compound & case & method & remark & shortest W–W bond length [Å] & max. W-W bond distance [Å] & minimum substrate–adsorbate bond length d(W–Cl) [Å] & largest W(surface)–Cl(adsorbate) bond distance [Å] \\
\hline
bare W(110) & surface W atom (bonded to 10 W, and to 2 Cl of the adsorbate; 0.1 Å above the adsorbate-free surface's top heavy atom) beside reacted InCl3 (split into In (on W) and 3 × Cl (on W)), coverage 0.88 per nm² & r2SCAN+rVV10 & other products may be lower & 2.72 & 3.19 & 2.59 & 2.64 \\